Computed values

crystal & space group & system & functional & remark & result \\
\hline
FrRbKAs & #216 & - & HSE & - & calculated lowest direct bandgap 1.08 eV \\
V3Cr5Ag2 & P4mm & - & r²SCAN & the magnetic order is undecided & net spin moment 0.18 Bohr magnetons per atom \\
RhVS$_{4}$ & #76 & - & r²SCAN+rVV10 & - & net spin moment 0.00 Bohr magnetons per atom \\
PdIn$_{2}$GeTe$_{5}$ & #4 & - & r²SCAN+rVV10 & - & mean atomic volume 30.9 Å^3/atom \\
InMo$_{3}$S$_{3}$ & #176 & (10$\bar{1}$0) facet & r²SCAN+rVV10 & - & electron work function 4.13 eV \\
ZnBeWMoN$_{4}$ & #160 & - & r²SCAN & - & mass density 9.08 g/cm^3; energy relative to the most stable decomposition products 67 meV/atom; cohesive energy of the solid 5.38 eV atom⁻¹ \\
Fe$_{5}$Rh$_{8}$Si$_{3}$ & #221 & - & r²SCAN & - & mean atomic volume 13.0 Å^3/atom \\
Bi$_{2}$Mg$_{10}$Te$_{7}$ & #5 & - & r²SCAN+rVV10 & - & mass density 4.13 g/cm^3; energy relative to the most stable decomposition products 36 meV/atom; cohesive energy of the solid 2.95 eV atom⁻¹ \\
Al$_{3}$RhO$_{6}$ & #146 & - & HSE & - & calculated lowest direct bandgap 4.47 eV; calculated energy gap including spin-orbit interaction 4.41 eV \\
Mo$_{2}$Fe$_{3}$Si & #194 & j: 0.5, double counting: fixed, bands: r2scan, kelvin: 600 & r²SCAN+DMFT at 600 K with J = 0.5 eV and a fixed double counting, paramagnetic & - & paramagnetic DMFT band gap 0.0 eV; largest long-lived local moment along one axis in paramagnetic DMFT 0.60 Bohr magnetons \\
CsRbPa$_{2}$Te$_{6}$ & #225 & - & r²SCAN & - & formation energy -1.15 eV atom⁻¹ \\
SrFe5OsO11 & Pnma & - & r²SCAN+U & - & calculated E$_{gap}$ 1.26 eV \\
Fe$_{3}$Sb & #194 & (10$\bar{1}$0) facet & r²SCAN & - & electron work function 4.52 eV \\
CoSi$_{2}$Bi & #164 & - & r²SCAN+rVV10 & - & mass density 7.37 g/cm^3; energy relative to the most stable decomposition products 88 meV/atom; cohesive energy of the solid 4.52 eV atom⁻¹; DOS at the Fermi level 0.24 per eV per atom \\
ZrSnGe & #63 & - & r²SCAN & - & mean atomic volume 22.5 Å^3/atom \\
RuGe2 & C2/m & - & r²SCAN & - & incompressibility 158 GPa \\